Calculated properties

| Formula | Case | Theory | Remark | C_Q(¹⁷O) [MHz] | EFG tensor asymmetry |
|---|---|---|---|---|---|
| low-density a-InGaZnO<sub>4</sub> model with ρ = 5.24 g·cm⁻³ | O atom (bonded to 1 In, 1 Ga and 1 Zn; to 2 In, 1 Ga and 1 Zn without the defect; 2.83 Å from the defect) at an O vacancy (charge +2; the missing O was bonded to 1 In, 2 Ga and 1 Zn; nearest metals Ga at 1.9 Å, Ga at 2.0 Å, Zn at 2.1 Å, In at 2.5 Å and Zn at 3.7 Å) | DFT (r2SCAN) | such values missed their lab check; a learned potential made the glass; includes a lasting rearrangement of the glass | 4.66 | 0.26 |